Computed values

r²SCAN+D4 predicts that BiBr3 (space group P21/c, monoclinic) has an effective mass of electrons of 0.70 m_e. DFT-r2SCAN predicts that YVO4 (space group I41/amd) has an effective mass of electrons of 1.24 m_e. r²SCAN+rVV10 gives Mn2ZnAs2 (space group C2/m, monoclinic) an effective mass of electrons of 0.49 m_e. r²SCAN+D4 predicts that CuZnSeBr (space group Pmmn, orthorhombic) has an effective mass of electrons of 0.19 m_e. r²SCAN+rVV10 gives SnOBr2 (space group Immm, orthorhombic) an effective mass of electrons of 0.27 m_e. DFT-r2SCAN predicts that SrIn2P2 (space group R-3m) has an effective mass of electrons of 0.11 m_e. DFT-r2SCAN predicts that ZnHfN2 (space group P3m1, trigonal) has an effective mass of electrons of 1.04 m_e. r²SCAN+rVV10 gives GePSe (space group C2, monoclinic) an effective mass of electrons of 0.86 m_e. DFT-r2SCAN predicts that Tl2HfCl6 (space group Fm-3m, cubic) has an effective mass of electrons of 2.33 m_e. r²SCAN+rVV10 predicts that K2TeI6 (space group P21/c, monoclinic) has an effective mass of electrons of 0.75 m_e. DFT-r2SCAN gives AcZn3N3 (space group R-3c, rhombohedral) an effective mass of electrons of 0.48 m_e. r²SCAN+rVV10 gives defect chalcopyrite CdAl2Te4 (space group I-4, tetragonal) an effective mass of electrons of 0.29 m_e. DFT-r2SCAN predicts that K2Zr(BO3)2 (space group R-3m, rhombohedral) has an effective mass of electrons of 1.17 m_e. DFT-r2SCAN predicts that LiInSeS (space group Pmm2, orthorhombic) has an effective mass of electrons of 0.23 m_e. DFT-r2SCAN predicts that IrPS (space group Pca21, orthorhombic) has an effective mass of electrons of 0.59 m_e. DFT-r2SCAN gives CaSnN2 (space group R-3m, rhombohedral) an effective mass of electrons of 0.21 m_e. DFT-r2SCAN gives BaNb2O4 (space group Pbcm, orthorhombic) an effective mass of electrons of 1.50 m_e. DFT-r2SCAN gives Zn3SiO5 (space group R3m) an effective mass of electrons of 0.43 m_e. DFT-r2SCAN predicts that HgWO4 (space group P2/c) has an effective mass of electrons of 1.07 m_e. DFT-r2SCAN gives SrZnSn2O6 (space group R3, rhombohedral) an effective mass of electrons of 0.36 m_e. DFT-r2SCAN predicts that GaCr3S6 (space group R3, rhombohedral) has an effective mass of electrons of 1.26 m_e. DFT-r2SCAN predicts that Sr2AlSbO6 (space group R3, rhombohedral) has an effective mass of electrons of 0.45 m_e. r²SCAN+rVV10 gives HgReO4 (space group P21/c) an effective mass of electrons of 2.66 m_e. r²SCAN+rVV10 gives Mn3Cl8 (space group P2, monoclinic) an effective mass of electrons of 4.44 m_e.